Simulation summary

Task: estimate the r2SCAN result for ZrNb2Mn9 (R-3m).
Answer: unsigned quadrupole coupling constant (QCC) of Nb 16.1 MHz and highest nuclear quadrupole resonance frequency of niobium 2.65 MHz

Q: What does r2SCAN give for La2NiGe (Pnma)?
A: The unsigned quadrupole coupling constant (QCC) of Ge is 11.7 MHz and the highest nuclear quadrupole resonance frequency of germanium is 1.95 MHz.

Q: What does r2SCAN give for Bi1 Pd6 Sb1 Sr2 (C2/m, #12)?
A: The unsigned quadrupole coupling constant (QCC) of Bi is 309 MHz, the highest nuclear quadrupole resonance frequency of bismuth is 51.5 MHz, the EFG V_zz (Sb) is 12.5 ×10²¹ V/m², the quadrupole asymmetry parameter for antimony is 0.52, the unsigned quadrupole coupling constant (QCC) of Sb is 164 MHz and the highest nuclear quadrupole resonance frequency of antimony is 47.1 MHz.

Q: What does r2SCAN give for KZnUN3 (P21/m)?
A: The unsigned quadrupole coupling constant (QCC) of Zn is 29.6 MHz, the highest nuclear quadrupole resonance frequency of zinc is 8.54 MHz, the EFG V_zz (U) is 72.7 ×10²¹ V/m² and the quadrupole asymmetry parameter for uranium is 0.48.

Task: estimate the r2SCAN result for Sr2Zn3GaSn4 (P-4m2).
Answer: unsigned quadrupole coupling constant (QCC) of Ga 20.0 MHz and highest nuclear quadrupole resonance frequency of gallium 10.0 MHz

Task: estimate the r2SCAN+rVV10 result for Sb2 Sr1 Zn1 (Pnma, #62).
Answer: unsigned quadrupole coupling constant (QCC) of Zn 3.87 MHz and highest nuclear quadrupole resonance frequency of zinc 1.13 MHz

Q: What does r2SCAN give for B2 Co1 Fe1 Y1 (I-4m2, #119)?
A: The unsigned quadrupole coupling constant (QCC) of Co is 39.8 MHz, the highest nuclear quadrupole resonance frequency of cobalt is 8.52 MHz, the EFG V_zz (B) is 1.28 ×10²¹ V/m², the quadrupole asymmetry parameter for boron is 0.21, the unsigned quadrupole coupling constant (QCC) of B is 1.25 MHz and the highest nuclear quadrupole resonance frequency of boron is 0.631 MHz.

Q: What does r2SCAN+U give for N3 Np1 O11 Rb1 (R-3c, #167)?
A: The unsigned quadrupole coupling constant (QCC) of N is 0.382 MHz and the highest nuclear quadrupole resonance frequency of nitrogen is 0.332 MHz.

Task: estimate the r2SCAN+rVV10 result for C12H17NOZn (P-1, #2).
Answer: unsigned quadrupole coupling constant (QCC) of Zn 50.0 MHz, highest nuclear quadrupole resonance frequency of zinc 14.7 MHz, EFG V_zz (O) -12.6 ×10²¹ V/m², quadrupole asymmetry parameter for oxygen 0.88, unsigned quadrupole coupling constant (QCC) of O 7.81 MHz and highest nuclear quadrupole resonance frequency of oxygen 2.11 MHz

Task: estimate the r2SCAN result for B2 La1 Ni5 (Immm, #71).
Answer: unsigned quadrupole coupling constant (QCC) of B 0.315 MHz and highest nuclear quadrupole resonance frequency of boron 0.159 MHz

Q: What does r2SCAN+rVV10 give for Ga2 Te4 Zn1 (I-42m, #121)?
A: The unsigned quadrupole coupling constant (QCC) of Ga is 0.754 MHz, the highest nuclear quadrupole resonance frequency of gallium is 0.377 MHz, the EFG V_zz (Te) is -32.0 ×10²¹ V/m² and the quadrupole asymmetry parameter for tellurium is 0.48.

Q: What does r2SCAN give for Ac2 In1 S6 Sc1 (P21/c, #14)?
A: The unsigned quadrupole coupling constant (QCC) of In is 96.1 MHz, the highest nuclear quadrupole resonance frequency of indium is 15.9 MHz, the EFG V_zz (Ac) is -15.2 ×10²¹ V/m² and the quadrupole asymmetry parameter for actinium is 0.18.

Q: What does r2SCAN+U give for ludwigite-type Ni2GaO2(BO3)?
A: The unsigned quadrupole coupling constant (QCC) of B is 2.64 MHz and the highest nuclear quadrupole resonance frequency of boron is 1.32 MHz.

Q: What does r2SCAN+rVV10 give for Ni(O2)2(SO4)2 (P-1)?
A: The unsigned quadrupole coupling constant (QCC) of S is 7.89 MHz and the highest nuclear quadrupole resonance frequency of sulfur is 3.96 MHz.

Q: What does r2SCAN give for alpha-NaNH2?
A: The unsigned quadrupole coupling constant (QCC) of N is 3.66 MHz, the highest nuclear quadrupole resonance frequency of nitrogen is 3.50 MHz, the EFG V_zz (H) is 3.81 ×10²¹ V/m², the quadrupole asymmetry parameter for hydrogen is 0.11, the unsigned quadrupole coupling constant (QCC) of H is 0.263 MHz and the highest nuclear quadrupole resonance frequency of hydrogen is 0.205 MHz.

Task: estimate the r2SCAN result for B2 Ga1 Hf2 Rh5 (P4/mbm, #127).
Answer: unsigned quadrupole coupling constant (QCC) of Ga 7.95 MHz, highest nuclear quadrupole resonance frequency of gallium 3.97 MHz, EFG V_zz (B) -0.43 ×10²¹ V/m², quadrupole asymmetry parameter for boron 0.20, unsigned quadrupole coupling constant (QCC) of B 0.418 MHz and highest nuclear quadrupole resonance frequency of boron 0.210 MHz